First-principles data

Q: What does HSE03 give for trigonal Al$_3$NAsSb [P3m1] (on the lattice of Ga3NAsSb)?
A: The computed band gap is 0.00 eV.

Q: What does r2SCAN+SOC give for tetragonal HfGeSi$_4$N$_8$ [I$\bar{4}$]?
A: The computed band gap is 2.77 eV.

Q: What does PBE give for alpha-trilithium nitride?
A: The computed band gap is 1.11 eV.
In the lab, it shows a band gap of 2.2 eV (300 K).

Q: What does PBEsol give for tetragonal barium metatitanate (+1% biaxial strain in the (110) plane)?
A: The computed band gap is 1.78 eV.
In the lab, unstrained BaTiO3 (tetragonal, P4mm) shows a band gap of 3.3 eV.

Task: estimate the PBEsol+D3(BJ) result for SnGeO4 [Cmmm] (-2% biaxial strain in the (001) plane).
Answer: computed band gap 0.71 eV

Task: estimate the LDA result for monoclinic SnGe$_2$Si$_3$N$_8$ [Pm] (at 10 GPa).
Answer: computed band gap 2.88 eV

Q: What does PBE give for hexagonal vanadium(III) nitride [P6$_3$/mmc] (at 9 GPa)?
A: The computed band gap is 0.00 eV.
Experimentally, VN (NaCl type, Fm-3m) at ambient pressure has a band gap of 0 eV (a metal, no gap).

Task: estimate the PBE0@PBE result for CaF2 [Fm-3m].
Answer: computed band gap 10.23 eV
Experimentally, it has a band gap of 12.1 eV (bulk).